First-principles data

| Crystal | Space group | Case | Theory | Remark | Result | measured |
|---|---|---|---|---|---|---|
| HfZrAs4 | Pmn21 | - | PBE | - | near-Fermi-level density of states (DOS, window half-width ≈ 0.4 eV) 0.169 states/eV per atom | - |
| Mo2ReS6 | Cm, no. 8 | - | PBE+D3(BJ) | - | volume 17.0 A^3/atom | - |
| TaNbC2 | P-6m2, no. 187 | - | WC | doubtful: it includes the strain energy of another functional's geometry | ΔHf -0.49 eV/atom | - |
| Cs2FeP2O7 | Cc, no. 9 | - | r2SCAN | - | net magnetization 0.00 μB per atom | - |
| vanadium nitride (VN) | P4/nmm, no. 129 | - | WC | - | calculated band-gap energy 0.00 eV | VN (NaCl type, Fm-3m): band gap = 0 eV (a metal, no gap) |
| MgZn2O3 | Cm, no. 8 | - | SevenNet-l3i5+D3(BJ) (machine-learned potential) | - | ΔHf -1.87 eV/atom | - |
| TiTaCo8Cu2 | R3m | -3% uniaxial strain along [0001], other dimensions held | PBE | - | near-Fermi-level density of states (DOS, window half-width ≈ 0.4 eV) 1.213 states/eV per atom; near-EF spin polarization -46.06 %; largest atomic spin magnetic moment 0.989 μ_B | - |
| CdSn2O3 | C2/m, no. 12 | - | r2SCAN+D3(BJ)-ATM | - | volume 17.5 A^3/atom | - |
| Cu2TeSe | P3m1, no. 156 | - | PBE | - | near-Fermi-level density of states (DOS, window half-width ≈ 0.4 eV) 0.394 states/eV per atom | - |
| CoNiSi4 | R-3m | -0.75% uniaxial strain along [0001] | PBEsol | - | mean lateral strain ε_lat 0.182 % | - |
| PZT 50/50 (Pb2ZrTiO6) | Pmm2, no. 25 | uniaxial strain ∥ [001]: +1% | PET-OMat-S (machine-learned potential) | - | volume 14.4 A^3/atom | - |
| Sc3InN4 | Pmmm, no. 47 | - | LAK | - | calculated band-gap energy 1.29 eV | - |
| Sc8AlInN10 | R-3m, no. 166 | - | LDA | doubtful: the gap is so narrow that the bands may be inverted | mh* (harmonic average over directions) 0.571 m_e | - |
| Pb2SSe | P4/mmm, no. 123 | uniaxial strain ∥ [001]: -1% | PBEsol | - | mean lateral strain ε_lat 0.093 % | - |
| In2Al3P5 | Imm2, no. 44 | +2% (100) biaxial strain | HSE06@PBE | - | calculated band-gap energy 1.83 eV | - |
| rocksalt silver chloride | - | +0.8% (111) biaxial strain | GFN1-xTB (tight binding) | doubtful | mh* (harmonic average over directions) 0.924 m_e | - |